At the r2SCAN level, monoclinic Mn5Si (space group C2/m, no. 12) shows a theoretical density of 6.69 g/cm³, a formation energy with respect to competing phases of 59 meV per atom, a cohesive energy E_c of 3.60 eV/atom and a N(E_F) of 0.53 per eV per atom.
At the r2SCAN+rVV10 level, monoclinic Br6SeSn4 (space group Cm, no. 8) shows a calculated E_g of 2.0 eV.
At the RPBE level, a (100) slab of orthorhombic GePtSr2 (space group Cmcm, no. 63) shows a CO adsorption energy (RPBE) of -0.78 eV.
At the G0W0@r2SCAN level, orthorhombic GeO8Ti3 (space group C222, no. 21) (start: r²SCAN) shows a G0W0-corrected r2SCAN minimum direct band gap of 4.21 eV and an energy difference between the lowest direct and fundamental quasiparticle gaps (G₀W₀, r²SCAN starting point) of 0.03 eV.
At the r2SCAN+rVV10 level, tetragonal O4SnSr2 (space group P42/ncm, no. 138) shows a theoretical density of 5.77 g/cm³, a formation energy with respect to competing phases of -9 meV per atom and a cohesive energy E_c of 5.40 eV/atom.
According to r2SCAN, the (101) surface of TiTa8 (space group I4/mmm) has a specific surface energy of 2.6 J/m².
According to r2SCAN, monoclinic Ac5Ir2O12 (space group C2/m, no. 12) has a theoretical density of 8.91 g/cm³, a formation energy with respect to competing phases of -24 meV per atom and a cohesive energy E_c of 6.24 eV/atom.
At the r2SCAN level, orthorhombic AgPdY (space group Pnma, no. 62) shows a total magnetic moment per atom of 0.0 μ_B/atom.
At the r2SCAN level, tetragonal Ga2ZnZr (space group P4/mmm, no. 123) shows a shear modulus of elasticity of 74 GPa and an E of 182 GPa.
At the r2SCAN (on a learned potential's structures, which DFT didn't relax again where its forces were small, with any size correction from that potential's own relaxations) level, β-O4SiSr2 (space group P21/c, no. 14) (ion: H, by: interstitial, directions: 1) shows an interstitial H migration barrier along the lowest-energy path of 0.54 eV.
According to r2SCAN, a (211) slab of tetragonal GdLaO2 (space group I41/amd, no. 141) has a specific surface energy of 0.9 J/m².
According to r2SCAN, rhombohedral Li2O6WZr (space group R3, no. 146) has a K_0 of 120 GPa.
At the r2SCAN+rVV10 level, orthorhombic BCaO4Y (space group Pnma, no. 62) shows a total magnetic moment per atom of 0.0 μ_B/atom.
At the r2SCAN+rVV10 level, a (10-14) slab of rhombohedral Ce2FeRu3 (space group R-3m, no. 166) shows a specific surface energy of 2.0 J/m².
At the r2SCAN level, a (001) slab of orthorhombic CsO3P (space group Pnma, no. 62) shows an energy change upon H2O adsorption on a metal or metalloid ion of -0.67 eV, an energy change upon NH3 adsorption on a metal or metalloid ion of -0.48 eV and an adsorption energy difference (H2O minus NH3) at a metal or metalloid cation site of -0.20 eV.
At the r2SCAN+rVV10 level, tetragonal GaInTe4Tl2 (space group I-42m, no. 121) shows a total magnetic moment per atom of 0.0 μ_B/atom.
According to an optimally tuned hybrid (PBE-based), wurtzite-stannite Cu2MgS4Si has a tuned short-range Hartree–Fock exchange fraction of 25.7 % and a spread Ω of the Wannier function used in the optimal tuning of 3.41 Å².
According to r2SCAN, a (103) slab of tetragonal AgSb2Y (space group P4/nmm, no. 129) has a work function Φ of 4.3 eV.
At the r2SCAN level, argyrodite Ag7PS6 (remark: no self-trapped carrier was found) shows an E_ST(h⁺) of 0.00 eV.
According to r2SCAN+rVV10, monoclinic CuSbTe (space group C2/m, no. 12) has a theoretical density of 6.19 g/cm³, a formation energy with respect to competing phases of 99 meV per atom and a cohesive energy E_c of 3.10 eV/atom.
At the r2SCAN level, orthorhombic LaNdO7Zr2 (space group Imma, no. 74) shows a formation enthalpy of -3.8 eV/atom.
According to r2SCAN, the (103) surface of CaPd5P2 (space group Immm) has a specific surface energy of 1.1 J/m².
At the a fit to the RPA's screening (on r2SCAN's bands) level, tetragonal AgAlTe4Zn2 (space group I-42m, no. 121) shows an inverse screening length of 1.17 Å⁻¹.
At the HSE06 level, LiV(PO4)F (space group P-1) shows a calculated smallest direct gap of 3.20 eV, a theoretical density of 3.25 g/cm³ and a formation energy with respect to competing phases of -20 meV per atom.
According to r2SCANh, triclinic InIr6O36Y17 (space group P1, no. 1) has a bandgap calculated with spin–orbit coupling (SOC) of 3.06 eV, a theoretical density of 6.83 g/cm³ and a formation energy with respect to competing phases of 60 meV per atom.
At the r2SCAN+rVV10 level, NdTe (space group Fm-3m) shows a formation enthalpy of -1.7 eV/atom. When NdTe (Fm-3m) is measured, the formation enthalpy is -72 kcal/mol (298 K).
According to r2SCAN, a (111) slab of orthorhombic B2Ru2Th (space group Fddd, no. 70) (remark: on (111), with the saddle 0.86 eV below the gas) has a r2SCAN activation energy for H2O dissociation from the gas phase of 0.00 eV.
According to r2SCAN+rVV10, trigonal BrGdSi (space group P-3m1, no. 164) has a mean atomic volume of 25 Å^3/atom.
According to r2SCAN, the (001) surface of ZrTaN (space group P4/nmm) (remark: on (001), next to N and Zr) has a dissociation barrier of adsorbed H2 (r2SCAN) of 0.64 eV, a r2SCAN activation energy for H2 dissociation from the gas phase of 0.457 eV, an E_FS(H2 dissociation, adjacent fragments, r²SCAN) of 0.32 eV and an energy of the H2 dissociation transition state with the r2SCAN functional of 0.46 eV.
According to r2SCAN+rVV10, monoclinic Au2Se3Sn (space group Cc, no. 9) has a shear modulus of elasticity of 13 GPa and an E of 32 GPa.
At the r2SCAN level, a (10-14) slab of rhombohedral BaO2Sr (space group R-3m, no. 166) shows a specific surface energy of 0.5 J/m².
According to r2SCAN+U, ilmenite-type MnO3Ti has a max. atomic moment of 4.16 μB, a saturation magnetisation μ_0M_s of 0.00 T and an energy of the lowest non-ferromagnetic order relative to the ferromagnetic state of -29 meV per magnetic atom. Experimentally, it has an ordered moment of 4.6 μB (for Mn, neutron diffraction).